| compound | space group | functional | calculated E_g [eV] | lab value |
|---|---|---|---|---|
| BaTa2O6 | P4/mmm | r2SCAN | 2.69 | BaTa2O6 (orthorhombic): band gap 4.1 eV |